## CuNi<sub>2</sub>In in Cmcm
r²SCAN results
N(E) within ~0.4 eV of E<sub>F</sub>: 0.535 states/eV per atom
mixing energy relative to Cu<sub>3</sub>In and Ni<sub>3</sub>In in the P63/mmc structure: -21.40 meV/atom

## ordered ZrTa<sub>1.5</sub>Nb<sub>0.5</sub>N in P4mm
HSE results
N(E) within ~0.4 eV of E<sub>F</sub>: 0.465 states/eV per atom
mixing energy relative to ZrNb<sub>2</sub>N and ZrTa<sub>2</sub>N in the P4/nmm structure: -2.207 meV/atom

## FeB-type zirconium monogermanide, arsenic at the germanium position, sublattice concentration 1/16
HSEsol results
N(E) within ~0.4 eV of E<sub>F</sub>: 0.258 states/eV per atom

## Ta<sub>2</sub>GaC MAX phase
rev-vdW-DF2 results
N(E) within ~0.4 eV of E<sub>F</sub>: 0.365 states/eV per atom

## WRuCu<sub>2</sub>Al<sub>6</sub> in Amm2
r²SCAN results
N(E) within ~0.4 eV of E<sub>F</sub>: 0.441 states/eV per atom

## CaMg<sub>14</sub>Zr in P-6m2, neutral vacant magnesium site (next to 1 Ca, 10 Mg and 1 Zr), 32 atoms per supercell
rSCAN results
remark: doubtful
N(E) within ~0.4 eV of E<sub>F</sub>: 0.483 states/eV per atom

## Pd<sub>7</sub>Te in Fm-3m, platinum at the palladium position (next to 10 Pd and 2 Te), 14.3% Pt doping
HSE12 results
N(E) within ~0.4 eV of E<sub>F</sub>: 0.683 states/eV per atom

## NbMn<sub>4</sub>In in F-43m, neutral vacant niobium site, 24 atoms per supercell
r²SCAN results
N(E) within ~0.4 eV of E<sub>F</sub>: 0.644 states/eV per atom
near-E<sub>F</sub> spin polarization: -11.82 %
net spin magnetic moment per cell: 55.56 μB
max. atomic spin moment m<sub>s</sub>: 3.830 μB

## Y<sub>2</sub>AgNi<sub>3</sub>Ge<sub>4</sub> in C222
DFT-LDA results
N(E) within ~0.4 eV of E<sub>F</sub>: 0.482 states/eV per atom

## In<sub>3</sub>GeO<sub>6</sub> in Cmc2<sub>1</sub>
r²SCAN results
N(E) within ~0.4 eV of E<sub>F</sub>: 0.107 states/eV per atom

## TiMoS2Se2 in P3m1, P substituting for S (next to 3 Ti), 1 in 8
HISS results
N(E) within ~0.4 eV of E<sub>F</sub>: 0.126 states/eV per atom

## copper disulphide (CuS<sub>2</sub>) in R-3m, neutral sulfur antisite on the copper site, 24 atoms per supercell
MS-PBEl results
N(E) within ~0.4 eV of E<sub>F</sub>: 0.366 states/eV per atom

## ordered Sr<sub>0.5</sub>Ca<sub>0.5</sub>Si<sub>0.5</sub>Ge<sub>0.5</sub>N in Pm
GGA-PBEsol results
N(E) within ~0.4 eV of E<sub>F</sub>: 0.190 states/eV per atom

## SrCuO2 in Cmcm, Lu substituting for Sr, 1 in 8
SOGGA11 results
N(E) within ~0.4 eV of E<sub>F</sub>: 0.229 states/eV per atom

## CaPd<sub>4</sub>Au<sub>8</sub> in C2/m, neutral interstitial gold, 26 atoms per supercell
r²SCAN results
N(E) within ~0.4 eV of E<sub>F</sub>: 0.350 states/eV per atom

## HfZrAsP in P-3m1
GGA-PBEsol results
N(E) within ~0.4 eV of E<sub>F</sub>: 0.257 states/eV per atom

## δ-Pd2Al3 in P-3m1
GGA-PBEsol results
N(E) within ~0.4 eV of E<sub>F</sub>: 0.239 states/eV per atom

## Ge<sub>7</sub>C in Pm, gallium at the germanium position (site 3 of 7), sublattice concentration 1/28
r²SCAN results
N(E) within ~0.4 eV of E<sub>F</sub>: 0.111 states/eV per atom

## lacunar spinel Mo<sub>4</sub>AlS<sub>8</sub> in F-43m, tungsten at the molybdenum position, sublattice concentration 1/8
GGA-PBEsol results
N(E) within ~0.4 eV of E<sub>F</sub>: 0.518 states/eV per atom
near-E<sub>F</sub> spin polarization: -3.61 %
net spin magnetic moment per cell: 0.732 μB
max. atomic spin moment m<sub>s</sub>: 0.079 μB

## Sc<sub>2</sub>AuGa<sub>3</sub> in P3m1
HSE results
N(E) within ~0.4 eV of E<sub>F</sub>: 0.198 states/eV per atom

## fluorite-type PtSn<sub>2</sub>, cobalt at the tin position, sublattice concentration 1/16
GGA-PBEsol results
N(E) within ~0.4 eV of E<sub>F</sub>: 0.464 states/eV per atom
near-E<sub>F</sub> spin polarization: -24.05 %
net spin magnetic moment per cell: 1.997 μB
max. atomic spin moment m<sub>s</sub>: 1.822 μB

## Sr<sub>2</sub>AuCu in P2<sub>1</sub>/m, lanthanum at the strontium position (next to 3 Au and 4 Cu), sublattice concentration 1/16
GGA-PBEsol results
N(E) within ~0.4 eV of E<sub>F</sub>: 0.552 states/eV per atom

## AgIn<sub>12</sub>Bi<sub>6</sub> in R-3
BEEF-vdW results
N(E) within ~0.4 eV of E<sub>F</sub>: 0.497 states/eV per atom

## Ca<sub>2</sub>TiPt<sub>3</sub>Si<sub>4</sub> in C222, copper at the platinum position (4-fold site), sublattice concentration 1/9
r2SCAN+rVV10 results
N(E) within ~0.4 eV of E<sub>F</sub>: 0.423 states/eV per atom